Simulation summary

At the EAM (force field) level, the (0001) surface of Ag6 Al1 [R-3, no. 148] (4.7 Å film) shows an E_surf of 0.9 J/m^2.